With GGA-PBEsol, we obtain for monoclinic ordered Ta0.5Nb0.5WGeSi3 (space group Pc) (2:2 superlattice) an electronic density of states near the Fermi level (within about 0.4 eV) of 0.254 states/eV per atom.
Calculations on tetragonal Fe2Ni2Co (space group P4/n) (2:2 superlattice) with WC (remark: doubtful: the average over energy may be far from the value at the Fermi level itself, and can even change the other way) yield an electronic density of states near the Fermi level (within about 0.4 eV) of 1.175 states/eV per atom and a spin polarization near E_F of -51.35 %.
With GGA-PBEsol, we obtain for fcc Ca an electronic density of states near the Fermi level (within about 0.4 eV) of 1.195 states/eV per atom, a Drude plasma energy ħω_p averaged over directions of 4.075 eV and an orientationally averaged ρλ figure of merit of 11.93 10⁻¹⁶ Ω m².
With PBE+D3(BJ), we obtain for tetragonal ordered Al0.5In0.5BSb2 (space group P-4m2) (1:1 superlattice) an electronic density of states near the Fermi level (within about 0.4 eV) of 0.126 states/eV per atom, an arithmetic mean of the Voigt and Reuss shear moduli of 34.58 GPa, an aggregate Young's modulus Y (VRH) of 88.51 GPa, a stiffness matrix element C11 of 109.5 GPa, a stiffness matrix element C12 of 38.33 GPa and a stiffness matrix element C13 of 47.62 GPa.
With r2SCAN meta-GGA, we obtain for trigonal ordered Nb0.5Ta0.5S0.75Te0.75Se0.5 (space group P3m1) an electronic density of states near the Fermi level (within about 0.4 eV) of 0.710 states/eV per atom.
With r2SCAN meta-GGA, we obtain for alpha-Ti an electronic density of states near the Fermi level (within about 0.4 eV) of 1.064 states/eV per atom.
Calculations on Mn3InC (space group Pm-3m) with DFT-LDA yield an electronic density of states near the Fermi level (within about 0.4 eV) of 0.980 states/eV per atom, a spin polarization near E_F of -20.28 % and a maximum site-projected spin moment of 1.301 Bohr magnetons.
Calculations on trigonal Be2YNbSi2 (space group P-3m1) with r2SCAN meta-GGA yield an electronic density of states near the Fermi level (within about 0.4 eV) of 0.220 states/eV per atom.